## cubic Ir7Mg4As6 (space group Im-3m)
r2SCAN results
shear modulus: 71.4 GPa
Young's modulus: 188 GPa
Poisson ratio: 0.32
density: 11.8 g/cm³
hydrostatic bulk modulus: 173 GPa
universal anisotropy index: 0.01

## tetragonal InZnRh2 (space group P4/mmm)
r2SCAN results
colour CIELAB (L*): 78
colour CIELAB (a*): -1
colour CIELAB (b*): 3
colour CIELAB (C*): 3

## triclinic V2Sr3O6 (space group P-1)
r²SCAN+U results
magnetic moment: 0.00 μB/atom

## CaPt2ZnAl (space group I-4m2)
r2SCAN results
states at the Fermi level per eV per atom of its element (Ca 3d): 0.24
states at the Fermi level per eV per atom of its element (Pt 5d): 0.20
states at the Fermi level per eV per atom of its element (Zn 3d): 0.010
states at the Fermi level per eV per atom of its element (Al 3p): 0.47

## monoclinic Cu2Pd8Fe (space group C2/m)
r2SCAN results
elastic constant (C11): 270 GPa
elastic constant (C12): 161 GPa
elastic constant (C13): 109 GPa
elastic constant (C22): 222 GPa
elastic constant (C23): 156 GPa
elastic constant (C33): 279 GPa

## monoclinic AlIrZr2 (space group P21/m)
r2SCAN results
unscreened plasma energy of free electrons: 2.94 eV
least unscreened plasma energy over polarisations: 2.45 eV
lowest plasmon: 16.84 eV
sunlight absorbed by an opaque piece: 46 %
daylight through a 10 nm film: 24 %
width of hyperbolic range: 0.00 eV

## RbNbCl6 (space group R-3)
r²SCAN+rVV10 results
hole mass (in the ab plane): 4.5 m_e
hole mass (along c): 8.1 m_e

## monoclinic Au6Ag2Sb (space group C2/m)
r2SCAN results
nearest neighbours (Au–Au): 2.73 Å
nearest neighbours (Ag–Ag): 2.77 Å
nearest neighbours (Ag–Sb): 2.89 Å

## monoclinic Bi4ThAc2La (space group P2/m)
r²SCAN+rVV10 results
volume: 37.4 Å³/atom

## Na2AgSbCl8 (space group P2/m)
r²SCAN+rVV10 results
energy above hull: 81 meV/atom
cohesive energy: 2.79 eV/atom
density: 2.94 g/cm³
formation energy with spin-orbit coupling: -1.226 eV/atom

## orthorhombic BiIn2Au7 (space group Cmmm)
r2SCAN results
formation energy: -0.04 eV/atom

## YbCd(OH)2Br2 (space group P3m1)
r²SCAN+rVV10 results
width of hyperbolic range: 0.00 eV
mean interband ε2 from 800 to 2500 nm: 1.8